Calculated properties

monoclinic BaLaPd4As4 (No. 12) by PBEsol => Ba-site bond length averaged over the 16 nearest neighbours 3.389 Å